| Crystal | Space group | System | observed | Theory | Remark | Result |
|---|---|---|---|---|---|---|
| cubic Na8SO3 | #221 | - | - | DFT-PBE | doubtful | harmonic mean of the directional hole effective masses 5.239 m_e |
| Sc2GaN3 | I4/mmm | -1.5% uniaxial strain along [001] | - | DFT-PBEsol | - | harmonic mean of the directional hole effective masses 0.352 m_e; Hill shear modulus 146.7 GPa; isotropic Young's modulus in the Voigt–Reuss–Hill (VRH) scheme 359.0 GPa; stiffness matrix element C11 408.3 GPa; stiffness matrix element C12 66.00 GPa |
| cubic ordered AlSb0.25As0.75 | #215 | - | - | DFT (LDA) | - | harmonic mean of the directional hole effective masses 0.210 m_e; Hill shear modulus 39.50 GPa; isotropic Young's modulus in the Voigt–Reuss–Hill (VRH) scheme 99.46 GPa; Γ-point frequency of the computational cell's topmost phonon branch 392.9 1/cm; mixing enthalpy with respect to F-43m AlAs and F-43m AlSb 27.24 meV/atom; ν (Hill average) 0.259 |
| CaO (quicklime) | - | - | - | DFT-PBEsol | - | harmonic mean of the directional hole effective masses 0.816 m_e |
| CdCl2-type cadmium(II) bromide | #166 | +4.5% uniaxial strain along [11-20] | - | r2SCAN+D3(BJ) | doubtful | harmonic mean of the directional hole effective masses 1.290 m_e |
| orthorhombic InGaAlP3 | #44 | - | - | MS2 | - | harmonic mean of the directional hole effective masses 0.279 m_e |
| zinc-blende ZnS | #216 | +2.4% biaxial strain in the (001) plane, other dimensions held | unstrained ZnS (zincblende, F-43m): hole mass = 0.59 m_e (300 K) | DFT-PBE | - | harmonic mean of the directional hole effective masses 0.364 m_e |
| InAl2Sb3 | I-4m2 | - | - | SCAN | - | harmonic mean of the directional hole effective masses 0.136 m_e |
| tetragonal YGaN2 | #115 | -1% biaxial strain in the (001) plane | - | DFT-r2SCAN | - | harmonic mean of the directional hole effective masses 1.395 m_e; strain energy 1.403 meV/atom; mean in-plane normal stress in the tension-positive convention -1.428 GPa |
| orthorhombic ordered In0.5Al0.5P0.5As0.5 | #25 | - | - | r2SCAN+D4 | - | harmonic mean of the directional hole effective masses 0.230 m_e |
| rhombohedral aluminium carbide | - | - | - | DFT-PBEsol | - | harmonic mean of the directional hole effective masses 0.732 m_e; Hill shear modulus 114.2 GPa; isotropic Young's modulus in the Voigt–Reuss–Hill (VRH) scheme 278.6 GPa; stiffness matrix element C11 330.1 GPa; stiffness matrix element C12 120.5 GPa |
| chalcopyrite lithium gallium telluride | #122 | at 0.5 GPa | - | DFT-PBEsol | - | harmonic mean of the directional hole effective masses 0.330 m_e; Hill shear modulus 12.29 GPa; isotropic Young's modulus in the Voigt–Reuss–Hill (VRH) scheme 32.63 GPa; stiffness matrix element C11 42.69 GPa; stiffness matrix element C12 22.26 GPa |
| MgZnO2 | P4/mmm | - | - | MS2 | - | harmonic mean of the directional hole effective masses 0.740 m_e |
| tetragonal AlBN2 | #115 | +2% biaxial strain in the (110) plane | - | optB88-vdW | - | harmonic mean of the directional hole effective masses 0.703 m_e; strain energy 8.887 meV/atom; mean in-plane normal stress in the tension-positive convention 8.640 GPa |
| NaZnF3 | Pm-3m | - | - | DFT-r2SCAN | doubtful | harmonic mean of the directional hole effective masses 1.298 m_e |
| half-Heusler HfPtGe | F-43m | - | - | AM05 | - | harmonic mean of the directional hole effective masses 0.324 m_e |